Computed values

[SCAN] tetragonal Ga4CO4 [I-4] (remark: doubtful): reciprocal of the direction-averaged inverse hole effective mass = 1.081 mₑ
[r²SCAN+SOC] monoclinic MgZn2CdTe4 [Pm]: average volume per atom = 31.5 Å3/atom
[r²SCAN] tetragonal Ni6Ga4AlTl [I4/mmm]: formation energy per atom = -0.25 eV/atom
[LDA] NaCuF2 [R-3m]: theoretical direct band gap = 2.340 eV